Simulation summary

| Formula | Space group | System | Functional | Remark | Result |
|---|---|---|---|---|---|
| layer-doped Pca21 ZrO2 (Sr cation fraction 6.25%, adjacent cation planes parallel to the ab plane filled in succession, charge compensated by vacancies on 3.12% of the O sublattice) | - | supercell of Zr30Sr2O62, σ_ij = 0 for all components | HSE06 | not checked against measurements | cell length a 5.271 angstrom; lattice constant b 5.085 angstrom; c-axis lattice parameter 5.132 angstrom |
| 2H-MoS2 | P63/mmc | interstitial Li, in the growth that favours it most, with chemical potentials relative to the elements of -1.65 eV for Li | r2SCAN+rVV10 with HSE06 band edges + a hydrogenic model with r2SCAN's band mass | a lower state may be missing; not checked against measurements | E_form at the VBM (q = 0) 1.10 eV |
| amorphous In-Ga-Zn oxide (In:Ga:Zn = 3:1:2) | - | Zn atom (bonded to 4 O; 3.01 Å from the defect) at interstitial H (charge -1; as H on metal; nearest metals Zn at 1.7 Å, In at 1.9 Å, In at 2.8 Å, Zn at 3.0 Å and Zn at 3.2 Å) | HSE06 on r2SCAN geometries | such values missed their lab check; a learned potential made the glass; usually not the lowest form at this charge; includes a lasting rearrangement of the glass | ⁶⁷Zn quadrupolar coupling constant C_Q -14.5 MHz |
| clean (110)-oriented NiAl surface | - | surface Al atom (bonded to 6 Ni and 4 Al, and to Cl of the adsorbate; level with the adsorbate-free surface's top heavy atom; one of 2 alike) beside reacted SOCl2 (split into OS (on Al and Ni) and 2 × Cl (on Al and Ni)), adsorption density 1.08 nm⁻² | RPBE ΔSCF on r2SCAN+rVV10 geometries | its lab check passed, but had no case like this; its calibration, in a metal, may not carry over; other products may be lower | Al 2p3/2 binding energy (referenced to the Fermi level, calibrated to one measured line) 72.63 eV |
| N_O in a-InGaZnO4 (cooling rate 3 K/ps) | - | O site originally coordinated by two Ga at 1.84 and 1.86 Å and one In at 2.20 Å | HISS | a learned potential made the glass; not checked against measurements, and a related check on crystals missed; one site in one model; includes a lasting rearrangement of the glass | (+/-) defect level below the bottom of the conduction band 1.70 eV; (+/-) defect level above the top of the valence band 1.96 eV |
| hydroxylated α-cristobalite SiO2(101) with 4.9 single silanols per nm² | - | reaction O-Zr(NMe2)3* + H2O + H2O → O-Zr(NMe2)2(OH)* + HNMe2 + H2O (co-reactant's ligand exchange; following O-H* + Zr(NMe2)4 → O-Zr(NMe2)3* + HNMe2; the grafted Zr is bonded to one O and one OH of the surface), 1.63 nm² surface cell | transition-state theory on HSE06-D3(BJ)//r2SCAN+rVV10 | r2SCAN+rVV10 missed its lab check on barriers; a barrierless path may exist; the products lie above the transition state | base-10 logarithm of the rate constant (s⁻¹) at 100 °C, with the adsorbed state as the initial state 10.6; base-10 logarithm of the rate constant (s⁻¹) at 200 °C, with the adsorbed state as the initial state 10.9; base-10 logarithm of the rate constant (s⁻¹) at 300 °C, with the adsorbed state as the initial state 11.2; base-10 logarithm of the rate constant (s⁻¹) at 400 °C, with the adsorbed state as the initial state 11.3 |
| Al(CH3)2Cl2(ads) on RuAl(100) with Al termination | - | - | optB88-vdW//rev-vdW-DF2 | the same calculation in rev-vdW-DF2 missed its lab check | formation energy referenced to solid Al and gas-phase CH4, HCl and H2 -3.71 eV |
| O interstitial at the coincidence-site interface between Si-terminated NiSi2(111) and Ta-terminated WC-type TaN(0001) | - | 0.88 nm² of interface per solute atom, surface cell ratio 7:12, relative rotation 10.9°, residual TaN strain -1% / -1% | PBEsol | not checked against measurements; an idealized interface, with no sites tried inside the TaN | most negative segregation energy from an interstitial site in bulk NiSi2 (negative if segregation is favoured) -2.03 eV |